First-principles data

| compound | space group | functional | result |
|---|---|---|---|
| Se2V | #12 | r2SCAN+rVV10 | states at the Fermi level per eV per atom of its element (V 3d) 1.06; states at the Fermi level per eV per atom of its element (Se 4p) 0.16 |
| AsRuZr | #62 | DFT-r2SCAN | states at the Fermi level per eV per atom of its element (Zr 4d) 0.72; states at the Fermi level per eV per atom of its element (Ru 4d) 0.88; states at the Fermi level per eV per atom of its element (As 4s) 0.013; states at the Fermi level per eV per atom of its element (As 4p) 0.16 |
| Cu3Ga2Sc | #194 | DFT-r2SCAN | states at the Fermi level per eV per atom of its element (Sc 3d) 0.65; states at the Fermi level per eV per atom of its element (Cu 3d) 0.082; states at the Fermi level per eV per atom of its element (Ga 4s) 0.029; states at the Fermi level per eV per atom of its element (Ga 4p) 0.32 |
| Ca3RhZn8 | #160 | DFT-r2SCAN | states at the Fermi level per eV per atom of its element (Ca 3d) 0.58; states at the Fermi level per eV per atom of its element (Rh 4d) 0.66; states at the Fermi level per eV per atom of its element (Zn 3d) 0.008 |
| Co4In9La11 | #10 | DFT-r2SCAN | states at the Fermi level per eV per atom of its element (La 5d) 0.66; states at the Fermi level per eV per atom of its element (La 4f) 0.082; states at the Fermi level per eV per atom of its element (Co 3d) 0.45; states at the Fermi level per eV per atom of its element (In 5s) 0.023; states at the Fermi level per eV per atom of its element (In 5p) 0.33 |
| KSe6Zr2 | #71 | r2SCAN+rVV10 | states at the Fermi level per eV per atom of its element (Zr 4d) 0.042; states at the Fermi level per eV per atom of its element (Se 4p) 0.086 |
| Cu2La3Ni2Si4 | #71 | DFT-r2SCAN | states at the Fermi level per eV per atom of its element (La 5d) 1.02; states at the Fermi level per eV per atom of its element (La 4f) 0.066; states at the Fermi level per eV per atom of its element (Ni 3d) 0.81; states at the Fermi level per eV per atom of its element (Cu 3d) 0.12; states at the Fermi level per eV per atom of its element (Si 3p) 0.38 |
| Pd6TaW | #25 | DFT-r2SCAN | states at the Fermi level per eV per atom of its element (Ta 5d) 0.59; states at the Fermi level per eV per atom of its element (W 5d) 1.43; states at the Fermi level per eV per atom of its element (Pd 4d) 0.25 |